First-principles data

crystal, space group, system, functional, remark, result
Au3Rh2Y3, "P-62m, No. 189", "(10-10) surface, film 6.2 angstroms in thickness", HISS, -, calculated electronic band gap 0.00 eV
Ni5Pt2Fe3, "P4/mmm, No. 123", "(1 1 0) surface, film 7.3 angstroms in thickness", HSE06 hybrid DFT, -, calculated electronic band gap 0.00 eV
La2RbCsO4, "P-6m2, No. 187", "(11-20) surface, film 7.4 angstroms in thickness", SevenNet-l3i5 (machine-learned potential), -, surface energy 0.45 J m⁻²
Ni2FeMn3, "P4/mmm, No. 123", "(1 1 0) surface, film 4.0 angstroms in thickness", DFT (PBEsol), -, vacuum work function 4.37 eV
Sb2SnTe4Se, "P1, No. 1", -, r2SCAN+D3(BJ), -, me* 0.52 m_0
La2SbTe3, "P4/nmm, No. 129", "neutral Sb-on-Te antisite defect (site 2 of 3), 24-atom simulation cell", HSE06 hybrid DFT, -, D(E) averaged from about 0.4 eV below to about 0.4 eV above EF 0.255 states/eV per atom
PtS, "P42/m, No. 84", "Mo at the Pt position (site 3 of 3), site fraction 1/16", DFT (PBEsol), -, substitutional energy 1.76 eV
Co6MoTi, "Pmm2, No. 25", "neutral Co-on-Ti antisite defect, 32-atom simulation cell", r2SCAN meta-GGA, doubtful, D(E) averaged from about 0.4 eV below to about 0.4 eV above EF 0.866 states/eV per atom; degree of spin polarisation around EF -41.11 %; total magnetic moment per cell 32.5 μB; largest atomic spin magnetic moment 2.069 μB
Ba3NiO4, R-3c, "S substituting for O (next to 6 Ba), 1 in 16", mBEEF, -, total magnetic moment per cell 8 μB; largest atomic spin magnetic moment 1.480 μB
Lu2O2Se, "P63/mmc, No. 194", "(11-20) surface, film 5.6 angstroms in thickness", SCAN+rVV10, -, conduction band minimum below the vacuum level 3.02 eV
RhZrSb, "F-43m, No. 216", -, r2SCAN meta-GGA, -, volume 20.8 Å³/atom
Pt8Al, I4/mmm, "(100) surface, 8.3 Å film", HSE06 hybrid DFT, -, vacuum work function 5.21 eV
MoCo2Si3, "R3m, No. 160", -, optB86b-vdW, doubtful: it includes the strain energy of another functional's geometry, formation energy per atom -0.39 eV per atom
Al3Ni2Mn, -, "(110) slab, approximately 8 Å thick, with Ga on the outermost Al sites", DFT (PBEsol), -, vacuum work function 4.81 eV
Ga2TiF8, "C2/m, No. 12", "Pb at the Ga position, site fraction 1/6", r2SCAN meta-GGA, -, unit-cell parameter a 8.226 Å; lattice parameter b 6.833 Å; lattice parameter c 5.641 Å; average distance from the dopant site to its 5 nearest neighbors 2.394 Å; volume change per atom 8.635 %
Co2Ga3, P-3m1, "neutral Co interstitial, 30-atom cell, Ga-rich", HSE06 hybrid DFT, doubtful: it includes the strain energy of another functional's geometry, defect formation energy -0.91 eV
In3Ag5, "Cmmm, No. 65", "Pt at the Ag position (site 1 of 3), site fraction 1/20", HSE06 hybrid DFT, -, D(E) averaged from about 0.4 eV below to about 0.4 eV above EF 0.278 states/eV per atom
TiHfSb, "P4/nmm, No. 129", "neutral vacant Ti site, 24-atom simulation cell", BLYP, -, D(E) averaged from about 0.4 eV below to about 0.4 eV above EF 0.717 states/eV per atom
RhLa3O7, "Cmcm, No. 63", -, DFT (PBEsol), -, net magnetization 0.18 μ_B/atom
Bi4Sb2SeTe8, "Cm, No. 8", "ultrathin sheet, 2-layer", DFT-LDA, doubtful, E_vac − E_VBM 5.18 eV
NbW2S3Se3, P3m1, "neutral S vacancy (site 3 of 3), 36-atom cell", DFT-LDA, "doubtful: the cells may differ in a second way, such as a distortion that only some of them made, so their differences needn't come from the stated change", D(E) averaged from about 0.4 eV below to about 0.4 eV above EF 0.299 states/eV per atom
In5Ti2, "P4/mbm, No. 127", "Mn at the Ti position, site fraction 1/8", r2SCAN meta-GGA, "doubtful: the cells may be in different spin or electronic states, so their differences needn't come from the stated change", substitutional energy 0.51 eV
CaScAsO, Pmma, "S substituting for O, 1 in 8", mBEEF, -, calculated largest gap near EF 0.343 eV; calculated ε(lowest unoccupied) − ε(highest occupied) 0.343 eV
SnZn2Cu4GeSe8, "C2, No. 5", -, MACE-MPA-0 (machine-learned potential), -, polycrystalline transverse sound velocity 2.043 km/s; θD from elastic constants 238.6 K
AlPtMnTi, "F-43m, No. 216", "Ag at the Pt position, site fraction 1/8", HSE06 hybrid DFT, -, calculated largest gap near EF 0.594 eV; calculated ε(lowest unoccupied) − ε(highest occupied) 0.000 eV
Rh8Nb, "I4/mmm, No. 139", "(1 0 0) surface, film 8.1 angstroms in thickness", r2SCAN+SOC, -, D(E) averaged from about 0.2 eV below to about 0.2 eV above EF 1.231 states/eV per atom
NiGe, -, "(10-10) slab, around 10 Å in thickness", DFT (PBEsol), -, calculated electronic band gap 0.00 eV
SrCa2Ga2, P4/mbm, "neutral Sr vacancy, 30-atom cell", HISS, doubtful, D(E) averaged from about 0.4 eV below to about 0.4 eV above EF 0.471 states/eV per atom
CoCu3Al, I4mm, "(110) surface, 3.8 Å film", DFT-LDA, -, D(E) averaged from about 0.2 eV below to about 0.2 eV above EF 0.594 states/eV per atom; degree of spin polarisation around EF -31.56 %; largest atomic spin magnetic moment 1.754 μB
CoScGe, "P-62m, No. 189", -, DFT (PBEsol), -, D(E) averaged from about 0.2 eV below to about 0.2 eV above EF 0.563 states/eV per atom; isotropic shear modulus μ (Hill approximation) 79.09 GPa; E_VRH 200.9 GPa; C11 239.0 GPa; C12 85.47 GPa; C13 112.3 GPa
ordered GaP0.5Sb0.5, "C2/m, No. 12", -, r2SCAN meta-GGA, -, formation energy per atom 0.01 eV per atom
PdPt9Ti2, "P4/mmm, No. 123", "Co at the Pt position (site 3 of 4), site fraction 1/18", r2SCAN meta-GGA, -, substitutional energy 0.43 eV